Simulation summary

Be and Hf co-doped wurtzite AlN (16.7% and 16.7% of cation sites, respectively), stress-free, one quasi-random Al32Be8Hf8N48 cell by GGA-PBEsol => ε⊥(0) relative to c at fixed strain 10.57, static dielectric constant along c at fixed strain 16.04
Li and B co-doped wurtzite ZnO (4.17% and 4.17% of cation sites, respectively), stress-free, one quasi-random Zn44Li2B2O48 cell by r2SCAN+rVV10 (remark: not checked against measurements) => ε⊥(0) relative to c at fixed strain 8.99, static dielectric constant along c at fixed strain 9.55
wz-Al₀.₇₅Sc₀.₂₅N with a cation-site Y concentration of 16.7%, (0001) film at +3% biaxial strain, one quasi-random Al28Sc12Y8N48 cell by r²SCAN (remark: not checked against measurements) => ε⊥(0) relative to c at fixed strain 11.03, static dielectric constant along c at fixed strain 17.04
wz-GaN with a cation-site Lu concentration of 8.33%, (0001) film at +3% biaxial strain, one quasi-random Ga44Lu4N48 cell by r²SCAN (remark: not checked against measurements) => ε⊥(0) relative to c at fixed strain 10.94, static dielectric constant along c at fixed strain 11.95
Ca and Ti co-doped wurtzite GaN (12.5% and 12.5% of cation sites, respectively), stress-free, one quasi-random Ga36Ca6Ti6N48 cell by r2SCAN+rVV10 (remark: not checked against measurements) => ε⊥(0) relative to c at fixed strain 11.22, static dielectric constant along c at fixed strain 12.84
wz-AlN with a cation-site B concentration of 4.17%, stress-free, one quasi-random Al46B2N48 cell by r2SCAN+rVV10 => ε⊥(0) relative to c at fixed strain 7.99, static dielectric constant along c at fixed strain 9.32
Zn and Si co-doped wurtzite Al₀.₆₇Sc₀.₃₃N (8.33% and 8.33% of cation sites, respectively), stress-free, one quasi-random Al24Sc16Si4Zn4N48 cell by r2SCAN+rVV10 => ε⊥(0) relative to c at fixed strain 9.88, static dielectric constant along c at fixed strain 13.83
wz-AlN with a cation-site In concentration of 8.33%, (0001) film at -1% biaxial strain, one quasi-random Al44In4N48 cell by r2SCAN+rVV10 (remark: not checked against measurements) => ε⊥(0) relative to c at fixed strain 7.91, static dielectric constant along c at fixed strain 9.28
wurtzite AlN with Zn on 16.7% of the cation sites and Hf on 16.7% of the cation sites, (0001) film at -1% biaxial strain, one quasi-random Al32Zn8Hf8N48 cell by r2SCAN+rVV10 (remark: not checked against measurements) => ε⊥(0) relative to c at fixed strain 9.36, static dielectric constant along c at fixed strain 12.44
wurtzite-type ZnO, (0001) film at -2% biaxial strain by GGA-PBEsol (remark: not checked against measurements) => ε⊥(0) relative to c at fixed strain 9.74, static dielectric constant along c at fixed strain 10.45
wz-GaN with a cation-site B concentration of 8.33%, (0001) film at +2% biaxial strain, one quasi-random Ga44B4N48 cell by GGA-PBEsol (remark: not checked against measurements) => ε⊥(0) relative to c at fixed strain 11.01, static dielectric constant along c at fixed strain 11.63
wz-AlN with a cation-site Dy concentration of 33.3%, stress-free, one quasi-random Al32Dy16N48 cell by r²SCAN => ε⊥(0) relative to c at fixed strain 10.29, static dielectric constant along c at fixed strain 13.33
wurtzite AlN with Mg on 25% of the cation sites and Hf on 25% of the cation sites, with the dopants confined to every second basal plane, stress-free, Al24Mg12Hf12N48 cell by LDA => ε⊥(0) relative to c at fixed strain 10.10, static dielectric constant along c at fixed strain 12.50
wz-GaN with a cation-site Lu concentration of 16.7%, (0001) film at +2% biaxial strain, one quasi-random Ga40Lu8N48 cell by r2SCAN+rVV10 (remark: not checked against measurements) => ε⊥(0) relative to c at fixed strain 10.63, static dielectric constant along c at fixed strain 12.47
Ga and Lu co-doped wurtzite AlN (4.17% and 4.17% of cation sites, respectively), stress-free, one quasi-random Al44Ga2Lu2N48 cell by HSE => ε⊥(0) relative to c at fixed strain 8.00, static dielectric constant along c at fixed strain 9.51
wz-GaN with a cation-site Sc concentration of 16.7%, (0001) film at -1% biaxial strain, one quasi-random Ga40Sc8N48 cell by GGA-PBEsol (remark: not checked against measurements) => ε⊥(0) relative to c at fixed strain 10.48, static dielectric constant along c at fixed strain 12.03
wurtzite GaN with Lu on 16.7% of the cation sites, stress-free, one quasi-random Ga40Lu8N48 cell by r²SCAN (remark: not checked against measurements) => ε⊥(0) relative to c at fixed strain 10.13, static dielectric constant along c at fixed strain 11.76
wurtzite GaN with Hf on 18.8% of the cation sites and compensating vacancies on 6.25% of the cation sites, stress-free, one quasi-random Ga36Hf9N48 cell by HSE (remark: not checked against measurements) => ε⊥(0) relative to c at fixed strain 10.17, static dielectric constant along c at fixed strain 15.17
wz-AlN with a cation-site Sc concentration of 25%, (0001) film at +2% biaxial strain, one quasi-random Al36Sc12N48 cell by GGA-PBEsol (remark: not checked against measurements) => ε⊥(0) relative to c at fixed strain 9.89, static dielectric constant along c at fixed strain 14.54
Mg and Si co-doped wurtzite AlN (8.33% and 8.33% of cation sites, respectively), (0001) film at +1% biaxial strain, one quasi-random Al40Mg4Si4N48 cell by GGA-PBEsol (remark: not checked against measurements) => ε⊥(0) relative to c at fixed strain 8.66, static dielectric constant along c at fixed strain 10.22
Na and Ga co-doped wurtzite ZnO (16.7% and 16.7% of cation sites, respectively), stress-free, one quasi-random Zn32Na8Ga8O48 cell by LDA (remark: not checked against measurements; the gap is narrow, which makes responses unsure) => ε⊥(0) relative to c at fixed strain 9.68, static dielectric constant along c at fixed strain 10.03
wz-Al₀.₇₅Sc₀.₂₅N with a cation-site La concentration of 16.7%, (0001) film at +1% biaxial strain, one quasi-random Al28Sc12La8N48 cell by r2SCAN+rVV10 (remark: not checked against measurements) => ε⊥(0) relative to c at fixed strain 12.89, static dielectric constant along c at fixed strain 16.50
Zn and Ta co-doped wurtzite AlN (16.7% and 8.33% of cation sites, respectively), stress-free, one quasi-random Al36Zn8Ta4N48 cell by r2SCAN+rVV10 => ε⊥(0) relative to c at fixed strain 8.95, static dielectric constant along c at fixed strain 10.72
wurtzite AlN with Zn on 8.33% of the cation sites and Ta on 4.17% of the cation sites, stress-free, one quasi-random Al42Zn4Ta2N48 cell by r2SCAN+rVV10 => ε⊥(0) relative to c at fixed strain 8.35, static dielectric constant along c at fixed strain 9.94
Ca and Sn co-doped wurtzite AlN (16.7% and 16.7% of cation sites, respectively), stress-free, one quasi-random Al32Ca8Sn8N48 cell by LDA => ε⊥(0) relative to c at fixed strain 9.92, static dielectric constant along c at fixed strain 11.60
wurtzite AlN with Y on 50% of the cation sites, stress-free, one quasi-random Al24Y24N48 cell by r²SCAN => ε⊥(0) relative to c at fixed strain 11.65, static dielectric constant along c at fixed strain 16.35
Mg and Hf co-doped wurtzite AlN (16.7% and 16.7% of cation sites, respectively), (0001) film at +2% biaxial strain, one quasi-random Al32Mg8Hf8N48 cell by LDA (remark: not checked against measurements) => ε⊥(0) relative to c at fixed strain 9.55, static dielectric constant along c at fixed strain 14.48
wz-Al₀.₆₇Sc₀.₃₃N with a cation-site B concentration of 16.7%, (0001) film at -2% biaxial strain, one quasi-random Al24Sc16B8N48 cell by GGA-PBEsol (remark: not checked against measurements) => ε⊥(0) relative to c at fixed strain 11.55, static dielectric constant along c at fixed strain 16.77
wz-GaN with a cation-site B concentration of 4.17%, (0001) film at +2% biaxial strain, one quasi-random Ga46B2N48 cell by r²SCAN (remark: not checked against measurements) => ε⊥(0) relative to c at fixed strain 10.49, static dielectric constant along c at fixed strain 10.92
wurtzite Al₀.₇₅Sc₀.₂₅N with 18.8% Be on the cation sublattice compensated by V_N on 6.25% of N sites, stress-free, one quasi-random Al27Sc12Be9N45 cell by GGA-PBEsol => ε⊥(0) relative to c at fixed strain 9.97, static dielectric constant along c at fixed strain 15.28
wurtzite AlN with germanium substituted on 6.25% of cation sites and a compensating cation-vacancy concentration of 2.08% of cation sites, stress-free, one quasi-random Al44Ge3N48 cell by r2SCAN+rVV10 => ε⊥(0) relative to c at fixed strain 7.94, static dielectric constant along c at fixed strain 9.90
Li and Ga co-doped wurtzite ZnO (25% and 25% of cation sites, respectively), stress-free, one quasi-random Zn24Li12Ga12O48 cell by HSE (remark: not checked against measurements) => ε⊥(0) relative to c at fixed strain 8.59, static dielectric constant along c at fixed strain 9.09